formula; space group; system; method; remark; result
Sc2CoGa2 intermetallic; Amm2; -; MACE-MPA-0 (machine-learned potential); -; "shear modulus (Hill average) 42.31 GPa; Young's modulus (Hill average) 108.3 GPa; Poisson's ratio (Hill average) 0.279; longitudinal speed of sound in a polycrystal 4.975 km/s; transverse speed of sound in a polycrystal 2.753 km/s; elastic Debye temperature 354.1 K"
Cd2AgCu3Si2Se4Te4; C2; -; MACE-MPA-0 (machine-learned potential); -; "shear modulus (Hill average) 16.13 GPa; Young's modulus (Hill average) 43.33 GPa; Poisson's ratio (Hill average) 0.343; longitudinal speed of sound in a polycrystal 3.526 km/s; transverse speed of sound in a polycrystal 1.723 km/s; elastic Debye temperature 192.4 K"
MoOs3 intermetallic; Pmmn; -; MACE-MPA-0 (machine-learned potential); -; "shear modulus (Hill average) 218.5 GPa; Young's modulus (Hill average) 544.1 GPa; Poisson's ratio (Hill average) 0.245; longitudinal speed of sound in a polycrystal 5.875 km/s; transverse speed of sound in a polycrystal 3.414 km/s; elastic Debye temperature 459.7 K"
barium zinc mercury oxide (Ba2ZnHgO4); P2/m; -; PBEsol; -; "shear modulus (Hill average) 12.22 GPa; Young's modulus (Hill average) 34.07 GPa; Poisson's ratio (Hill average) 0.394; longitudinal speed of sound in a polycrystal 3.544 km/s; transverse speed of sound in a polycrystal 1.483 km/s"
Co3P2O8; Cmce; -; PET-OMat-S (machine-learned potential); -; "shear modulus (Hill average) 59.13 GPa; Young's modulus (Hill average) 154.6 GPa; Poisson's ratio (Hill average) 0.308; longitudinal speed of sound in a polycrystal 6.833 km/s; transverse speed of sound in a polycrystal 3.602 km/s; elastic Debye temperature 551.4 K"
cesium thulium oxide (CsTmO2); R-3m; -; MACE-MPA-0 (machine-learned potential); -; "shear modulus (Hill average) 46.30 GPa; Young's modulus (Hill average) 116.7 GPa; elastic constant C11 178.4 GPa; elastic constant C12 51.99 GPa; elastic constant C13 31.60 GPa; elastic constant C33 150.0 GPa"
GaSb3P3As; Pm; -; PET-OMat-S (machine-learned potential); -; "shear modulus (Hill average) 18.08 GPa; Young's modulus (Hill average) 46.96 GPa; Poisson's ratio (Hill average) 0.299; longitudinal speed of sound in a polycrystal 3.446 km/s; transverse speed of sound in a polycrystal 1.847 km/s; elastic Debye temperature 214.1 K"
In2MgSiN4; I-42m; -; PBEsol; -; "shear modulus (Hill average) 72.76 GPa; Young's modulus (Hill average) 188.7 GPa; elastic constant C11 228.5 GPa; elastic constant C12 112.3 GPa; elastic constant C13 131.1 GPa"
indium gallium sulfide (InGa2S3); C2/m; -; PET-OMAD-S+D3(BJ) (machine-learned potential); -; "shear modulus (Hill average) 21.62 GPa; Young's modulus (Hill average) 54.15 GPa; Poisson's ratio (Hill average) 0.252"
gallium scandium nitride (GaScN2); P-3m1; -; r2SCAN+rVV10; -; "shear modulus (Hill average) 74.47 GPa; Young's modulus (Hill average) 196.4 GPa; elastic constant C11 240.2 GPa; elastic constant C12 164.6 GPa; elastic constant C13 130.5 GPa"
Lu6O6SeS2; P-31m; -; MACE-MPA-0 (machine-learned potential); -; "shear modulus (Hill average) 73.72 GPa; Young's modulus (Hill average) 184.2 GPa; elastic constant C11 233.7 GPa; elastic constant C12 90.77 GPa; elastic constant C13 66.67 GPa; elastic constant C33 195.8 GPa"
delafossite AgAlO2; R-3m; -; r2SCAN; -; "shear modulus (Hill average) 63.52 GPa; Young's modulus (Hill average) 170.0 GPa; elastic constant C11 320.7 GPa; elastic constant C12 91.30 GPa; elastic constant C13 67.00 GPa"
calcium cobalt oxide (CaCo2O3); Cmmm; -; MACE-MPA-0 (machine-learned potential); doubtful: the cell is unstable against strain in DFT; "shear modulus (Hill average) 34.90 GPa; Young's modulus (Hill average) 90.21 GPa; Poisson's ratio (Hill average) 0.292; longitudinal speed of sound in a polycrystal 5.125 km/s; transverse speed of sound in a polycrystal 2.775 km/s; elastic Debye temperature 396.4 K"
chromium manganese sulfide (CrMn3S6); R-3; -; MACE-MPA-0 (machine-learned potential); -; "shear modulus (Hill average) 34.10 GPa; Young's modulus (Hill average) 72.07 GPa; elastic constant C11 78.06 GPa; elastic constant C12 0.96 GPa; elastic constant C13 10.40 GPa; elastic constant C33 47.66 GPa"
VWSiGe3; C2; -; PET-OMat-S (machine-learned potential); -; "shear modulus (Hill average) 95.23 GPa; Young's modulus (Hill average) 237.3 GPa; Poisson's ratio (Hill average) 0.246; longitudinal speed of sound in a polycrystal 5.597 km/s; transverse speed of sound in a polycrystal 3.249 km/s; elastic Debye temperature 437.7 K"
LiGe2; R-3m; -; PET-OMat-S (machine-learned potential); -; "shear modulus (Hill average) 23.95 GPa; Young's modulus (Hill average) 56.43 GPa; elastic constant C11 88.39 GPa; elastic constant C12 22.13 GPa; elastic constant C13 1.72 GPa; elastic constant C33 51.10 GPa"
Y2ZnSiN4; I-42m; same cell size and shape as ZnY2GeN4; SevenNet-0 (machine-learned potential); -; "shear modulus (Hill average) 35.44 GPa; Young's modulus (Hill average) 96.16 GPa; elastic constant C11 162.7 GPa; elastic constant C12 93.72 GPa; elastic constant C13 92.29 GPa; elastic constant C33 132.0 GPa"
hafnium ruthenium germanide (HfRuGe); Pnma; -; PET-OMat-S (machine-learned potential); -; "shear modulus (Hill average) 65.86 GPa; Young's modulus (Hill average) 175.4 GPa; energy relative to the P-62m structure 39.93 meV/atom; Poisson's ratio (Hill average) 0.332; longitudinal speed of sound in a polycrystal 4.732 km/s; transverse speed of sound in a polycrystal 2.374 km/s"
Nb7Ni intermetallic; Im-3m; -; PET-OMat-S (machine-learned potential); -; "shear modulus (Hill average) 33.15 GPa; Young's modulus (Hill average) 93.58 GPa; elastic constant C11 256.1 GPa; elastic constant C12 135.7 GPa; elastic constant C44 21.73 GPa; Poisson's ratio (Hill average) 0.411"
nickel cobalt titanium oxide (NiCo2TiO6); R3; -; PET-OMat-S (machine-learned potential); -; "shear modulus (Hill average) 90.89 GPa; Young's modulus (Hill average) 234.5 GPa; elastic constant C11 313.6 GPa; elastic constant C12 143.5 GPa; elastic constant C13 126.2 GPa; elastic constant C33 267.2 GPa"
C6H2F2N2O; P212121; -; rVV10; -; "shear modulus (Hill average) 4.34 GPa; Young's modulus (Hill average) 11.67 GPa; Poisson's ratio (Hill average) 0.345"
Ir4B; R-3m; -; PET-OMAD-S (machine-learned potential); -; "shear modulus (Hill average) 106.7 GPa; Young's modulus (Hill average) 289.0 GPa; elastic constant C11 549.3 GPa; elastic constant C12 195.9 GPa; elastic constant C13 247.7 GPa; elastic constant C33 486.8 GPa"
In5AlP4Sb2; P3m1; -; r2SCAN; -; "shear modulus (Hill average) 28.94 GPa; Young's modulus (Hill average) 74.66 GPa; elastic constant C11 101.1 GPa; elastic constant C12 39.88 GPa; elastic constant C13 33.22 GPa; elastic constant C33 118.7 GPa"
Y4Ge2SeS; R3m; -; SevenNet-0 (machine-learned potential); -; "shear modulus (Hill average) 23.02 GPa; Young's modulus (Hill average) 62.12 GPa; elastic constant C11 86.70 GPa; elastic constant C12 44.94 GPa; elastic constant C13 65.37 GPa; elastic constant C33 118.1 GPa"
MgCdY6Al4 intermetallic; P4/mmm; -; MACE-MPA-0 (machine-learned potential); -; "shear modulus (Hill average) 31.33 GPa; Young's modulus (Hill average) 79.00 GPa; elastic constant C11 79.62 GPa; elastic constant C12 42.89 GPa; elastic constant C13 45.83 GPa; elastic constant C33 67.74 GPa"
Cd4STe3; P3m1; -; Stillinger-Weber (force field); -; "shear modulus (Hill average) 23.11 GPa; Young's modulus (Hill average) 59.50 GPa; elastic constant C11 78.69 GPa; elastic constant C12 32.33 GPa; elastic constant C13 28.54 GPa; elastic constant C33 83.54 GPa"
zirconium titanium palladium silicide (ZrTiPd2Si2); R3m; -; PBEsol; -; "shear modulus (Hill average) 61.31 GPa; Young's modulus (Hill average) 162.6 GPa; elastic constant C11 250.5 GPa; elastic constant C12 112.7 GPa; elastic constant C13 103.2 GPa"
barium magnesium bismuth fluoride (BaMgBiF); P4/nmm; -; PET-MAD-S 1.6 (machine-learned potential); -; "shear modulus (Hill average) 21.74 GPa; Young's modulus (Hill average) 54.59 GPa; elastic constant C11 78.88 GPa; elastic constant C12 13.17 GPa; elastic constant C13 27.13 GPa; elastic constant C33 46.62 GPa"
zinc tin chloride (ZnSnCl6); P-3; -; PET-MAD-S 1.6+D3(BJ) (machine-learned potential); -; "shear modulus (Hill average) 6.95 GPa; Young's modulus (Hill average) 18.94 GPa; highest zone-centre vibration of the computed cell 380.7 cm⁻¹; energy relative to the R-3 order -3.299 meV/atom; Poisson's ratio (Hill average) 0.362; longitudinal speed of sound in a polycrystal 3.037 km/s"
MnCoF6; R-3; -; vdW-DF2; not the ground state; "shear modulus (Hill average) 31.89 GPa; Young's modulus (Hill average) 73.67 GPa; elastic constant C11 67.33 GPa; elastic constant C12 -4.36 GPa; elastic constant C13 32.96 GPa; elastic constant C33 99.63 GPa"
magnesium cadmium zinc oxide (Mg2Cd2ZnO5); Cm; -; MACE-MPA-0 (machine-learned potential); -; "shear modulus (Hill average) 32.15 GPa; Young's modulus (Hill average) 87.07 GPa; Poisson's ratio (Hill average) 0.354; longitudinal speed of sound in a polycrystal 5.343 km/s; transverse speed of sound in a polycrystal 2.540 km/s; elastic Debye temperature 353.3 K"
scandium gallium nitride (Sc5Ga3N8); Cmmm; -; PET-OMat-S (machine-learned potential); -; "shear modulus (Hill average) 124.6 GPa; Young's modulus (Hill average) 306.8 GPa; energy relative to the P2/m order 12.83 meV/atom; Poisson's ratio (Hill average) 0.231; longitudinal speed of sound in a polycrystal 8.322 km/s; transverse speed of sound in a polycrystal 4.921 km/s"